compound, method, remark, harmonic vibrational heat capacity per unit mass at 100 K [J/g·K], harmonic vibrational heat capacity per unit mass at 150 K [J/g·K], harmonic vibrational heat capacity per unit mass at 200 K [J/g·K], harmonic vibrational heat capacity per unit mass at 250 K [J/g·K], harmonic vibrational heat capacity per unit mass at 300 K [J/g·K], harmonic vibrational heat capacity per unit mass at 400 K [J/g·K]
"a-Co-B-Si-Al (14 at.% B, 7 at.% Si and 5 at.% Al, balance Co)", r2SCAN meta-GGA, a learned potential made the glass, 0.229, 0.327, 0.386, 0.423, 0.446, 0.474
"melt-quenched amorphous Te-Si-As (36 at.% Si and 24 at.% As, balance Te)", r2SCAN+rVV10, a learned potential made the glass, 0.189, 0.233, 0.260, 0.276, 0.287, 0.298